Simulation summary

Crystal  Symmetry  Functional  ΔE_f [eV per atom]
manganese iron cyclotetraphosphate  C2/c  r2SCAN+U  -2.37
BiAlO3  C2/c  r²SCAN  -2.25
TiVMn  Amm2  r²SCAN  -0.09
La4RuSn3  Pmm2  r²SCAN  -0.73
CaAg2GaAl  Imm2  r²SCAN  -0.27
Mn3Co  P-1  r²SCAN  -0.07
MgZrSn  Pnma  r²SCAN  -0.38
Hf2Mn12P7  P-6  r²SCAN  -0.70